Calculated properties

rev-vdW-DF2 gives the ALD surface step BH3* + Cl* → BH2* + HCl* on Mo(110) with 8.9 nm⁻² of preadsorbed Cl (simulation cell of 1.12 nm² in the surface plane) (remark: this method missed its lab check on clean surfaces' barriers; the layer rearranges into a higher form than its reference, and a lower one may exist) an energy barrier measured from the isolated adsorbed reactants of 1.16 eV and a transition-state energy relative to the separately adsorbed products of 0.76 eV. RPBE//rev-vdW-DF2 gives the reaction Ru(C2H5)Cp(CO)2* + O* → Ru(cyclo[CCHCHCHCH])(C2H5)(CO)2* + OH* on Ru(10-11) (remark: a lower minimum lies just before the saddle) an energy barrier measured from the isolated adsorbed reactants of 1.05 eV. RPBE//rev-vdW-DF2 gives the step in which adsorbed Rh(CH3)(PF3)2 and adsorbed H react to give adsorbed Rh(PF3)2 and adsorbed CH4 on Rh(111) an energy barrier measured from the isolated adsorbed reactants of 0.58 eV. r2SCAN+rVV10//rev-vdW-DF2 predicts that the reaction Ir(MeCp)* + H* → Ir* + MeCpH* on Ir(211) (MeCpH: 1-methylcyclopentadiene) (remark: the same calculation in rev-vdW-DF2 missed its lab check; the saddle is only one stage's, and another may be higher; the barrier may be too low, as DFT didn't follow the whole path; DFT didn't follow the whole path) has an energy barrier measured from the isolated adsorbed reactants of 1.80 eV. rev-vdW-DF2 predicts that the reaction SiH4* + Cl* → SiH3* + HCl* on Ni/Si-terminated NiSi(010) (axes b < a < c) (remark: this method missed its lab check) has an energy barrier measured from the isolated adsorbed reactants of 1.17 eV.